First-principles data

cubic GaAs, Mg-S pair (Mg_Ga–S_As), net charge 0 e by r²SCAN => Bader charge of Ga (mean over 3 atoms 3.0 Å from the defect's centre) 0.75 e, Bader charge of As (mean over 3 atoms 3.2 Å from the defect's centre) -0.93 e, Bader charge of As (mean over 5 atoms 4.1 Å from the defect's centre) -0.67 e, Bader charge of Ga (mean over 2 atoms 4.3 Å from the defect's centre) 0.67 e, Bader charge of As (mean over 3 atoms 4.9 Å from the defect's centre) -0.66 e
beta-Ga2O3, C-S pair (C_O–S_O), 0 charge state, on the oxygen site with 3 gallium neighbors between 1.84 and 1.94 Å by r²SCAN => Bader charge of Ga (mean over 2 atoms 2.3 Å from the defect's centre) 1.72 e, Bader charge of Ga (one atom 2.4 Å from the defect's centre) 1.81 e, Bader charge of Ga (mean over 2 atoms 2.6 Å from the defect's centre) 1.78 e, Bader charge of Ga (one atom 2.7 Å from the defect's centre) 1.88 e, Bader charge of O (mean over 4 atoms 2.7 Å from the defect's centre) -1.31 e, Bader charge of O (mean over 2 atoms 3.4 Å from the defect's centre) -1.30 e
clean GaN(10-10), surface Ga atom (bonded to 3 N, and to P of the adsorbate; 0.1 Å below the adsorbate-free surface's top heavy atom) beside intact adsorbed PH3, coverage 1.01 × 10¹⁴ cm⁻² by r2SCAN on r2SCAN+rVV10 geometries => Bader charge of Ga (ground state) 1.50 e, Bader charge of Ga (with the core hole, counting its charge) 1.77 e
quartz (SiO2) [#154], Ga-Mg pair (Ga_Si–Mg_Si), charge -1, atom: Ga with 4 O at 1.77 to 1.97 Å, part of the defect by r²SCAN => Bader charge of Ga (ground state) 1.97 e